Simulation summary

Crystal	Method	Result
gas-phase reaction Ti(NEt2)(OMe)3 → Ti(NHEt)(OMe)3 + C2H4	PBE0-D3(BJ)	imaginary frequency of the transition state (absolute value) 834 cm^-1; transition-state C-H bond length (bond being broken) 1.733 Å; transition-state N-C bond length (bond being broken) 1.544 Å; N···H separation in the TS structure for the nascent bond 1.136 Å
the gas-phase reaction TaF5 + SiH4 → TaHF4 + SiH3F	PBE0-D3(BJ)	imaginary frequency of the transition state (absolute value) 287 cm^-1; transition-state Si-H bond length (bond being broken) 1.714 Å; transition-state Ta-F bond length (bond being broken) 2.076 Å; Ta···H separation in the TS structure for the nascent bond 1.893 Å; F···Si separation in the TS structure for the nascent bond 1.867 Å
gas-phase reaction Zr(MeCp)(OiPr)3 → Zr(MeCp)H(OiPr)2 + Me2CO	ωB97M-V	imaginary frequency of the transition state (absolute value) 123 cm^-1; transition-state C-H bond length (bond being broken) 2.079 Å; transition-state Zr-O bond length (bond being broken) 2.362 Å; Zr···H separation in the TS structure for the nascent bond 1.912 Å
gas-phase reaction Co(MeCp)(C2H4)2 + H2 → CoH(C2H4)2 + MeCpH	PBE0-D3(BJ)	imaginary frequency of the transition state (absolute value) 1009 cm^-1; d‡(H···H), breaking bond 1.131 Å; transition-state Co-C bond length (bond being broken) 2.236 Å; C···H separation in the TS structure for the nascent bond 1.423 Å; Co···H separation in the TS structure for the nascent bond 1.539 Å
gas-phase reaction PMe3 + HF → PMe2F + CH4	PBE0-D3(BJ)	imaginary frequency of the transition state (absolute value) 749 cm^-1; transition-state F-H bond length (bond being broken) 1.358 Å; transition-state P-C bond length (bond being broken) 2.354 Å; C···H separation in the TS structure for the nascent bond 1.227 Å; P···F separation in the TS structure for the nascent bond 2.099 Å
the gas-phase reaction HfCl3(OEt) → HfCl3(OH) + C2H4	PBE0-D3(BJ)	imaginary frequency of the transition state (absolute value) 1461 cm^-1; transition-state C-H bond length (bond being broken) 1.262 Å; transition-state O-C bond length (bond being broken) 2.111 Å; O···H separation in the TS structure for the nascent bond 1.469 Å
gas-phase reaction TaCl5 + NH3 → TaCl4(NH2) + HCl	PBE0-D3(BJ)	imaginary frequency of the transition state (absolute value) 195 cm^-1; transition-state N-H bond length (bond being broken) 1.673 Å; transition-state Ta-Cl bond length (bond being broken) 2.991 Å; Cl···H separation in the TS structure for the nascent bond 1.362 Å; Ta···N separation in the TS structure for the nascent bond 2.035 Å